Computed values

| Crystal | Symmetry | Case | Method | Remark | Result |
|---|---|---|---|---|---|
| zinc blende GaP | No. 216 | Au substitutional on Ga (Au(Ga)), charge -1, spin 1/2, about Cs symmetry, nucleus: P with 4 Ga at 2.36 to 2.38 Å, 3.85 Å from the atom with the most spin, mean of 2 alike | HSE06 | the isotropic part lacks core polarization | ³¹P isotropic hyperfine interaction a_iso 37.9 MHz; ³¹P dipolar HFC A_dip (A∥ = A_iso + 2A_dip) 12.8 MHz |
| gaseous InEt3 | - | name: triethylindium | binary-encounter-Bethe (BEB) theory on G0W0 levels//ωB97X-D3(BJ) | not checked against measurements | 70 eV total electron ionisation (EI) cross-section 23.7 Å²; 100 eV total electron ionisation (EI) cross-section 22.9 Å²; 200 eV total electron ionisation (EI) cross-section 18.1 Å²; 500 eV total electron ionisation (EI) cross-section 10.7 Å²; 1000 eV total electron ionisation (EI) cross-section 6.50 Å² |
| atomic Ta adsorbate on Al-terminated Al3Ta(110) with a preadsorbed Ta density of 17.9 per nm² | - | slab area 1.4 × 10⁻¹⁴ cm² per cell | RPBE//rev-vdW-DF2 | the same calculation in rev-vdW-DF2 missed its lab check on clean surfaces | E_form relative to bulk Ta 0.25 eV; change in adsorption energy relative to the clean surface (positive = weaker binding) -1.78 eV |
| monoclinic (P21/c) Hf0.25Zr0.75O2 with Ge on 3.12% of the cation sites | - | stress-free, one quasi-random Zr24Hf7GeO64 cell | LDA | not checked against measurements | energy relative to the polar orthorhombic Pca2_1 phase -39.0 meV per formula unit |
| HfZrO4 | No. 7 | Cr substitutional on Hf (Cr(Hf)), polar orthorhombic phase, Hf and Zr in alternate (001) planes, charge 0, spin 1, about C1 symmetry, nucleus: O with 1 Cr at 1.79 Å, 1 Hf at 2.32 Å and 1 Zr at 2.32 Å, 1.79 Å from the atom with the most spin | PBEsol on HSE06 geometries | - | isotropic ¹⁷O HFCC 2.89 MHz; ¹⁷O anisotropic HFCC A_aniso (A∥ = A_iso + 2A_aniso) -6.93 MHz; nuclear quadrupole coupling constant of ¹⁷O 3.75 MHz; net spin within the atom's Voronoi cell -0.015 electrons |
| the aqueous cleavage of the Si-O bond of Si(OH)F2-OH by HO2⁻ (keeping its O-O bond) | - | 3 further explicit waters, etchant at 1 mol/L, associative path | r²SCAN-D4/SMD//B3LYP-D4 | this method missed its lab check | free energy of activation ΔG_act (25 °C, max. rise from reactants or any prior minimum, even off-path) 82.5 kJ mol⁻¹; lg(k/s⁻¹) per bond from Eyring theory at 25 °C and c(etchant) = 1 mol/L -1.7 |
| rutile SnO2 | - | S substitutional on O (S(O)), charge +1, spin 1/2, about C2v symmetry, nucleus: Sn with 6 O at 2.06 to 2.10 Å, 3.75 Å from the atom with the most spin, mean of 2 alike | PBEsol on HSE06 geometries | this charge is never the stable one | net spin within the atom's Voronoi cell -0.001 electrons |
| unsupported (001) nanosheet comprising 6 cationic layers of orthorhombic Pca21-ZrO2 | - | polar axis c, 1×2 cell, 2 OH⁻ on the positive face and 2 H⁺ on the negative face, co-doped with 1 Ta for Zr and 1 N for O per 53 Å² cell, dopants in the middle layers | r²SCAN+rVV10 | not checked against measurements | mean CN_eff(Ta) 5.9; mean Ta bond distance 2.035 Å; mean Bader charge q_B of tantalum 2.88 e; average cation coordination of N 4; mean N bond distance 2.160 Å; mean Bader charge q_B of nitrogen -1.61 e |
| Ir in place of one Si atom 4.2 Å below the Si-terminated MnP-type RhSi(011) surface | - | axes b < a < c | rev-vdW-DF2 | - | h_Ir above the clean-surface top atomic plane -4.18 Å; displacement Δr of Ir from its nominal lattice site 0.26 Å; r(Ir–nearest Si) 2.38 Å; r(Ir–nearest Rh) 2.57 Å; Ir Bader charge -0.69 e; maximum host-atom displacement 0.34 Å |
| amorphous InZnO_x (In/Zn = 5/1) | - | O atom (neighbours In at 2.12 Å (which has 6 O), In at 2.19 Å (5 O), In at 2.23 Å (6 O), In at 2.23 Å (5 O); 2.9 Å from the defect) at an O vacancy holding one H (charge +1; as H on metal; the missing O was bonded to 3 In; nearest metals In at 2.0 Å, In at 2.0 Å, In at 2.2 Å, Zn at 3.3 Å and In at 3.6 Å) | LAK on r²SCAN geometries | such values missed their lab check; a learned potential made the glass | nuclear quadrupole coupling constant C_Q of ¹⁷O -2.50 MHz; η (EFG) 0.46 |
| the aqueous equilibrium [Ce(H2O)8]³⁺ + C3H6NO3⁻ ⇌ [Ce(C3H6NO3)(H2O)6]²⁺ + 2 H2O | - | ligand, in any protonation state: L-serinate | LC-ωPBE-D3(BJ)/SMD//B3LYP-D4 with no outer waters | the same calculation in ωB97M-V/SMD missed its lab check; the method's mean absolute error on like measurements is 10.4 log units | log K for binding at 25 °C 11.5 |
| rutile (TiO2) | - | Ni substitutional on Ti (Ni(Ti)), charge +1, spin 1/2, about C1 symmetry, nucleus: O with 1 Ni at 1.88 Å and 2 Ti at 1.90 to 2.10 Å, 2.6 Å from the atom with the most spin | HSE06 | this charge is never the stable one; the ground state is unsure | isotropic ¹⁷O HFCC -6.00 MHz; ¹⁷O anisotropic HFCC A_aniso (A∥ = A_iso + 2A_aniso) -5.78 MHz; nuclear quadrupole coupling constant of ¹⁷O -7.51 MHz; quadrupole asymmetry parameter 0.35; net spin within the atom's Voronoi cell 0.029 electrons; integrated s spin density inside the atomic PAW sphere 0.001 electrons |
| 4H-SiC(0001), with one OH on each top Si atom | - | ordered monolayer of the aminosilane C10H16F9NSi (O-H* + R-SiMe2(NMe2) → O-SiMe2R* + HNMe2, R = 1H,1H,2H,2H-perfluorohexyl) | optB88-vdW on rev-vdW-DF2 geometries | not checked against measurements; on the hexagonally stacked one of this polytype's two terraces; a small difference, which magnifies errors | ΔE per added molecule (2.04 → 2.44 molecules/nm², ΔE < 0 favorable) 0.3 eV; ΔE per added molecule (2.44 → 3.05 molecules/nm², ΔE < 0 favorable) -1.1 eV |
| BN | - | primary N recoil, hexagonal BN structure, bonded to 3 B, 192-atom cell at 0 K, at r2SCAN+rVV10's lattice, kicked about 3° off [10-10], 57° from pointing at a bonded neighbour, on a line that passes 0.1 Å from the B atom 2.9 Å ahead, one trajectory after a recoil of 32.6 eV | r²SCAN molecular dynamics | - | E_pot(t = 27.13 fs) − E_pot(perfect crystal) 24.46 eV; E_pot(t = 38.39 fs) − E_pot(perfect crystal) 23.43 eV; E_pot(t = 58.36 fs) − E_pot(perfect crystal) 20.22 eV; E_pot(t = 88.23 fs) − E_pot(perfect crystal) 18.48 eV; E_pot(t = 131.4 fs) − E_pot(perfect crystal) 16.93 eV; E_pot(t = 195.87 fs) − E_pot(perfect crystal) 14.81 eV |
| F penetration TS at TaSi2(10-12) (Si-terminated) | - | 9.8 F nm⁻² adsorbed layer with 10 atoms per cell, most weakly bound atom, between its lowest-energy site at depth 0 to 2.15 Å and that at depth 2.15 to 4.3 Å, other atoms of the layer left on the surface | rev-vdW-DF2 | the layer reconstructs the surface, and other reconstructions may be lower; the saddle leads to a state with a displaced host atom | h_F above the clean-surface top atomic plane -2.65 Å; r(F–nearest Ta) 2.24 Å; r(F–nearest Si) 2.29 Å; d(F–F) to the nearest other atom of the adlayer 5.17 Å; F Bader charge -0.80 e |
| V_N + 2H defect close to the interface of Si3N4 on the polar faces of GaN | - | a-Si3N4/GaN(0001) Ga-face, interface 1, 1.5 Å into the a-Si3N4 | HSE06 | one site in one model; the passivant doesn't stay bonded at the defect; the defect moves or rebonds away from this site; this method missed its lab check | thermodynamic charge-state transition energy (+3/+1) from the valence band top of GaN 1.11 eV |
| wurtzite GaN | - | F-Mn pair (F(N)–Mn(Ga)), ground-state configuration in each charge state | HSE06 | not checked against measurements | lowest eigenvalue of the elastic dipole tensor in charge state +2, with the Fermi level at the VBM (positive for lattice expansion) 0.9 eV; intermediate principal value of the force dipole tensor (elastic dipole, positive for dilation of the crystal) in the +2 charge state, E_F at the valence band top 12.4 eV; largest principal value of the elastic dipole tensor in charge state +2 with the Fermi level at the VBM (positive for lattice expansion) 15.1 eV |
| chlorine-passivated Si(100)-2×1 surface with one chlorine atom on each dimer atom | - | etch step Cl2(g) → Cl (held as an anion, near the surface but with no covalent bond to it) + Cl (on the site's own Si and its neighbour Ge), with the surface's Si-Ge parted (the first reaction of Cl2 near the Si-Ge back bond of (*Ge)2(*GeCl)SiCl; Ge in place of three of the site's Si neighbours), simulation box with 1.18 nm² in-plane area | HSE06-D3(BJ)//r²SCAN+rVV10 | not checked against measurements | ΔE_ads prior to reaction (< 0 when bound) -0.21 eV; energy of the product state with respect to the non-interacting reactants 0.09 eV |
| amorphous GaZnO_x (Ga/Zn = 1/2) | - | O atom (bonded to 1 Ga and 2 Zn; 3.54 Å from the defect) at interstitial H (charge -1; as a hydroxyl; nearest metals Zn at 2.5 Å, Ga at 2.5 Å, Zn at 2.6 Å, Ga at 2.7 Å and Zn at 2.8 Å) | LAK on r²SCAN geometries | such values missed their lab check; a learned potential made the glass; it may ionize in a larger cell; metals trap two of the electrons, and in HSE06 such forms are almost never as stable as charge +1; the sign means little, as η is near 1 | nuclear quadrupole coupling constant C_Q of ¹⁷O -4.08 MHz |
| aqueous conversion of [Ga(C2H8N2)3]³⁺ (octahedral, singlet, ligand bound by 6 amine N) to [Ga(C2H8N2)2(C2H9N2)(OH)]³⁺ (octahedral, singlet, ligand bound by 5 amine N, protonated at amine N) | - | balanced by liquid water; ligand, in any protonation state: ethylenediamine | ωB97M-V/SMD//B3LYP-D4 with no outer waters | not checked against measurements | standard Gibbs energy difference (products − reactants) at 25 °C 23.8 kJ mol⁻¹ |
| clean Al(110) + 6.7 Br/nm² | - | recoil ejection of Al from the surface, kick along the outward normal to Al, 7 Al-Al and 2 Al-Br bonds to the surface, 2.24 Å below the highest atom, 0.90 nm² cell at 0 K | r²SCAN | - | mean length of the Al-Al bonds anchoring it to the surface, before the kick 2.85 Å; mean d_Al-Br to the surface prior to the kick 2.65 Å; initial Bader charge of the Al recoil atom 0.60 e; mean partial charge from Bader analysis on the aluminum attached to it before momentum transfer 0.14 e; mean partial charge from Bader analysis on the bromine attached to it before momentum transfer -0.79 e |
| hydroxylated (111)-oriented slab of bixbyite In2O3 with 3.4 bridged OH groups per nm² | - | surface O atom (bonded to H and In, and to Ga of the adsorbate; 0.8 Å above the adsorbate-free surface's top heavy atom) beside the adsorbed product of the step O-GaEt2* + H2O → O-GaEt(OH)* + C2H6 (earlier: GaEt3 binds at O-H and loses Et as C2H6), θ = 0.56 nm⁻² | PBEsol ΔSCF on r²SCAN+rVV10 geometries | its lab check passed, but had no case like this; the product may have lower forms | E_B(O 1s) (adsorbate-free surface E_vac = 0, calibrated to one experimental line) 536.04 eV; E_B(O 1s) − E_B(substrate O 1s) 1.98 eV |
| adsorbed HCN → adsorbed CH + adsorbed N on η2-CuAl(001) with Al/Cu termination, lattice axes labelled so that b < c < a | - | - | optB88-vdW//rev-vdW-DF2 | not checked against measurements | reaction energy for separately adsorbed reactants and products -0.06 eV |
| β-Si3N4 | No. 176 | Al-C pair (Al(Si)–C(Si)), net magnetization 2 μB (q = +1), 1 μB (q = 0) | HISS | the same atoms are lower as another defect; this method missed its lab check | charge-state transition level (+1/0) referenced to the VBM 0.45 eV; charge-state transition level (+1/0) under the CBM 6.17 eV |
| SiO2(101) (α-cristobalite, 4.9 single silanols/nm²) | - | band of the O-H stretch of weakly hydrogen-bonded OH bonded to Hf and Si (one mode per cell) at the reacting site after the step O-HfI3* + H2S → O-HfI2(SH)* + HI (earlier: HfI4 binds at O-H and loses I as HI), computational cell 1.6 nm² in area | PBEsol | such values missed their lab check in r2SCAN+rVV10; the product may have lower forms | harm. freq. 3333 cm⁻¹ |
| amorphous In-Ga-Zn oxide (In:Ga:Zn = 1:4:1) | - | Ga atom (bonded to 4 O; 3.09 Å from the defect) at an O vacancy holding one H (charge +1; as H on metal; the missing O was bonded to 1 In, 1 Ga and 2 Zn; nearest metals Zn at 1.9 Å, Zn at 1.9 Å, In at 2.2 Å, Ga at 2.5 Å and Ga at 3.6 Å) | HSE06 on r²SCAN geometries | such values missed their lab check; a learned potential made the glass | ⁷¹Ga quadrupolar coupling constant C_Q 11.8 MHz |
| amorphous GaZnO_x (Ga/Zn = 2/1) | - | Ga atom (bonded to 4 O at 1.80 to 1.91 Å), sample 6, generated by quenching, no defect introduced | r²SCAN | such values missed their lab check; a learned potential made the glass | ⁷¹Ga quadrupolar coupling constant C_Q 18.3 MHz; η (EFG) 0.53 |
| clean InAs(110) slab | - | surface In atom (bonded to 3 As, and to S of the adsorbate; 0.2 Å below the adsorbate-free surface's top heavy atom) beside the adsorbed product of the step H2S → SH* + H* (H2S dissociates at a bond to H), θ = 0.64 nm⁻² | r²SCAN ΔSCF on r²SCAN+rVV10 geometries | its lab check passed, but had no case like this; its calibration, in a metal, may not carry over; the product may have lower forms | E_B(In 3d5/2) (adsorbate-free surface E_vac = 0, calibrated to one experimental line) 448.96 eV |
| amorphous InGaZnO4 of low density (4.75 g/cm³) | - | interstitial H (charge 0; as H on metal; nearest metals Zn at 1.6 Å, Ga at 3.5 Å, Ga at 4.1 Å, Ga at 4.2 Å and In at 4.4 Å) | HSE06 | not checked against measurements; a learned potential made the glass | −U/2 with U = E(q+1) + E(q−1) − 2E(q), positive if this form is never stable, counting only the hydride at -1 1.96 eV |
| In-Ga-Zn oxide (amorphous, 2:1:3 metal atomic ratio) | - | O atom (bonded to 1 In, 1 Ga and 2 Zn at 1.89 to 2.17 Å), sample 6, generated by quenching, no defect introduced | HSE06 on r²SCAN geometries | such values missed their lab check; a learned potential made the glass | nuclear quadrupole coupling constant C_Q of ¹⁷O 1.75 MHz |
| monoclinic HfO2 | - | Nb-F pair (Nb(Hf)–F(i)), ground-state configuration in each charge state | DD-r²SCAN | the supercell may bias an open shell's anisotropy; not checked against measurements | lowest eigenvalue of the elastic dipole tensor in charge state +1, with the Fermi level at the VBM (positive for lattice expansion) -8.7 eV; intermediate principal value of the force dipole tensor (elastic dipole, positive for dilation of the crystal) in the +1 charge state, E_F at the valence band top -3.6 eV; largest principal value of the elastic dipole tensor in charge state +1 with the Fermi level at the VBM (positive for lattice expansion) 2.7 eV |
| Al(C2H5)3* ⟶ Al(C2H5)2* + C2H5* on Al/Ni-terminated NiAl(110) with an acetylacetonate areal density of 2.4 per nm² | - | 1.64 nm² cell, acac: acetylacetonate | RPBE//rev-vdW-DF2 | - | transition-state energy referenced to the vapor-phase reactant 2.73 eV |